Computed values

Formula; Symmetry; System; Method; Arrhenius activation energy of iron diffusivity with 2% of iron sites unoccupied from MD simulations using a foundation potential [eV]
C15 Fe2Zr; Fd-3m; element: Fe, temperature: 1200, vacancies: 2; PET-OMat, by classical dynamics; 0.94